DFT results

| Formula | Case | Method | Remark | Result |
|---|---|---|---|---|
| Zn(C2H5)2 adsorbed on Ni(111) | - | r2SCAN+rVV10//rev-vdW-DF2 | the same calculation in rev-vdW-DF2 missed its lab check on binding energies; some starts fell apart, so it may be short-lived | Gibbs adsorption energy within the harmonic approximation at 200 °C and 10 Pa -0.26 eV; Gibbs adsorption energy within the harmonic approximation at 300 °C and 10 Pa 0.00 eV; Gibbs adsorption energy within the harmonic approximation at 400 °C and 10 Pa 0.25 eV |
| α-cristobalite SiO2(101) surface with 4.9 single silanol groups per nm² | band of the O-H stretch of OH bonded to Si (2 modes per cell) at the reacting site before the step O-H* + SiH2I2 → O-SiH2I* + HI, in-plane cell area of 1.6 nm² | r2SCAN+rVV10 | such values missed their lab check in r2SCAN+rVV10 | harmonic freq. (intensity-weighted avg.) 3773 cm^-1; anharmonic frequency (Morse estimate) 3582 cm^-1; harmonic frequency with H replaced by D 2747 cm^-1 |
| Ti-doped monoclinic ZrO2 (P21/c) with 9.38% of cation sites substituted | zero external stress, random alloy modelled by one Zr29Ti3O64 SQS | r2SCAN+rVV10 | - | average QTAIM atomic charge of Ti 2.35 e; average QTAIM atomic charge of Zr 2.68 e; average QTAIM atomic charge of O -1.33 e |
| pristine tungsten (110) substrate | Cl atom (in C10H9ClHf; bonded to Hf, and to 2 W of the surface) of reacted HfCp2Cl2 (split into C10H9ClHf (on W), H (on W) and Cl (on W)), areal coverage of 0.88 per square nanometer | PBEsol ΔSCF on r2SCAN+rVV10 geometries | its lab check passed, but had no case like this; other products may be lower | Fermi-referenced Cl 2p3/2 XPS binding energy calibrated to a single measured peak 199.49 eV |
| the reaction RhH(PF3)3* → Rh(PF3)3* + H* on Al/Rh-terminated RhAl(110) | - | RPBE//rev-vdW-DF2 | this method puts whole depositions too far uphill | energy of reaction with all species adsorbed separately -0.25 eV |
| (110)-twinned MnP-type NiSi with Ni replaced by Mg at the twin boundary | with 1.47 solute atoms per square nanometre | DFT-r2SCAN | not checked against measurements | E_seg at the most stable site vs. the same site type in bulk NiSi (negative if bound) -0.86 eV |
| rutile TiO2/GeO2 (110) superlattice | 1 and 3 cation planes in turn, stress-free, space group Pmm2, the ideal rutile cell's axes a ≤ b, single domain at 0 K and fixed strain | DFT-PBEsol | the same calculation in r2SCAN+rVV10 missed its lab check; functionals disagree on whether it's polar; the cell is polar, so this may be a frozen ferroelectric's response; undoped rutile TiO2 comes out much too soft | k value normal to the layers between fields of ±1 MV/cm 20.8; induced polarization perpendicular to the layers at E = 1 MV/cm 1.76 μC/cm²; energy storage density at 1 MV/cm perpendicular to the layers 0.88 J/cm³ |
| a free-standing (010) film of 2 cation layers cut from monoclinic (P21/c) ZrO2 | bare | HSE06 on r2SCAN+rVV10 geometries | not checked against measurements; it may have no barrier to the lower form; only metastable; the k-mesh can miss a band edge | EA (bulk band edge, higher-vacuum-level surface) 3.10 eV; E_vac − E_CBM(bulk) at the face with the lower vacuum level 3.09 eV |
| the gas-phase reaction Mo(OEt)6 + H2O → Mo(OH)(OEt)5 + EtOH | - | PBE0-D3(BJ) | - | absolute wavenumber of the transition state's imaginary normal mode 544 cm^-1; O-H distance of the breaking bond at the TS 1.145 angstrom; Mo-O distance of the breaking bond at the TS 2.208 angstrom; RTS(O-H) for bond formation 1.231 angstrom; RTS(Mo-O) for bond formation 2.213 angstrom |
| nitrogen incorporated in place of oxygen in an amorphous In-Ga-O network (In-to-Ga ratio of 1 to 2) | site: O, original coordination: 3 Ga (1.87, 1.88, 2.04 Å), Fermi level: CBM, reference states: ½N2 and ½O2 | DD-PBE0 | a learned potential made the glass; not checked against measurements, and a related check on crystals missed; one site in one model | formation energy in charge state +1 5.63 eV; formation energy in charge state -1 3.09 eV |
| amorphous InZnO_x (In/Zn = 1/3) | O atom (bonded to 2 In and 2 Zn; 3.69 Å from the defect) at interstitial H (charge -1; as a hydroxyl; nearest metals Zn at 2.4 Å, Zn at 2.5 Å, Zn at 2.6 Å, Zn at 2.6 Å and Zn at 2.7 Å) | LAK on r2SCAN geometries | such values missed their lab check; a learned potential made the glass; it may ionize in a larger cell; metals trap two of the electrons, and in HSE06 such forms are almost never as stable as charge +1; the sign means little, as η is near 1 | NQCC C_Q for ¹⁷O 1.50 MHz |
| SiBr3N(CH3)2(a) → SiBr2N(CH3)2(a) + Br(a) step on the C49-TiSi2(021) slab terminated by Si (bulk cell with a < c < b) | - | r2SCAN+rVV10//rev-vdW-DF2 | the same calculation in rev-vdW-DF2 missed its lab check | forward barrier Ea,fwd, referenced to the adsorbed reactant 0.52 eV; energy of the activated complex relative to the reactant in the gas phase -0.24 eV |